nickel monoselenide (P4/nmm, no. 129), two-dimensional structure, 1 ML; PBE+D3(BJ) (remark: doubtful); average DOS within approximately ±0.2 eV of the Fermi level: 1.415 states/eV per atom
Ni3Al4 (C2/m), (001) surface, 12.4 Å film; RPBE; average DOS within approximately ±0.2 eV of the Fermi level: 0.534 states/eV per atom
InGaSe2, sheet; PBE+rVV10L; calculated band gap: 1.75 eV
(101)-oriented Th2Al surface (I4/mcm, no. 140), 11.2 Å slab; DFT (PBEsol); surface energy γ: 1.42 J m-2
CsBaI3 (Pnma, no. 62); HSE06@PBE; calculated band gap: 4.71 eV
BiSb3Te6 (Cm, no. 8), two-dimensional structure, 1 ML; PBE+D3(BJ); formation energy per atom: 0.11 eV per atom
GeSi3 (P3m1, no. 156), phosphorus incorporated on the germanium sublattice (P_Ge) (site 3 of 3), substitution level 1/9; SCAN (remark: doubtful); total spin magnetic moment of the cell: 0.321 Bohr magnetons; largest local magnetic moment (spin contribution): 0.022 Bohr magnetons
(11-20)-oriented GaBP2 surface (P3m1, no. 156), 7.0 Å slab; PBE+D3(BJ); surface energy γ: 0.72 J m-2
GeTiO3 (R-3), sheet, 2 layers; DFT (PBEsol); ionization potential: 5.35 eV
Cd2SeTe (R3m), (11-20) surface, 9.1 Å film; HSE06@PBE; calculated band gap: 1.95 eV
ZrSSe (P3m1, no. 156), two-dimensional structure, 2L; DFT-LDA (remark: doubtful); ionization potential: 5.99 eV
CsRbKScH6 (F-43m, no. 216); DFT (PBE) (remark: doubtful: the cell and its end members may not have kept one structure); ΔH_mix relative to Rb2KScH6 (Fm-3m) and Cs2KScH6 (Fm-3m): 1.017 meV/atom
PtHgSn (F-43m, no. 216), zinc incorporated on the platinum sublattice (Zn_Pt), substitution level 1/8; DFT (PBEsol); energy of substitution: 0.59 eV
Si4Ge3C (Pm); DFT (PBEsol); volume per atom: 18.3 Å^3/atom
(10-10)-oriented Cu2GaAlO4 surface (P-3m1, no. 164), 10.1 Å slab; r2SCAN meta-GGA; E_vac − E_CBM: 3.76 eV
zinc-blende cadmium(II) telluride (F-43m, no. 216); DFT (PBE); calculated band gap: 0.75 eV [measured: band gap 1.5 eV (zinc blende)]
(001)-oriented monoclinic hafnium(IV) oxide surface (P2_1/c, no. 14), 13.1 Å slab; PW91; ionization potential: 6.95 eV
SiGe (P6_3mc, no. 186), neutral germanium vacancy (V_Ge) (site 1 of 2), supercell size: 32 atoms, chemical potential limit: Ge-rich; DFT (PBEsol) (remark: doubtful); defect formation energy: 2.33 eV
(001)-oriented MgAg2 surface (Immm, no. 71), 17.7 Å slab; EAM (force field); surface energy γ: 1.12 J m-2
alpha-molybdenum(III) chloride, two-dimensional structure, 2L; DFT-LDA; largest local magnetic moment (spin contribution): 0.000 Bohr magnetons
Pd2SeTe (P-6m2), (11-20) surface, 8.1 Å film; DFT (PBE); work function φ: 4.90 eV
CsRbNa2H4O4 (Cm); DFT (PBE); average high-frequency dielectric constant: 2.234; directionally averaged long-wavelength refractive index: 1.495
MoCoSi (F-43m); DFT (PBE); formation energy per atom: -0.21 eV per atom
gallium monoselenide, arsenic incorporated on the selenium sublattice (As_Se) in a sheet, 12.5% As-doped; DFT (PBE); geometric thickness (center to center of the outermost atoms): 4.762 Å; average nearest-neighbor distance at the 3-coordinate dopant site: 2.439 Å; change in the in-plane area per atom: 2.417 %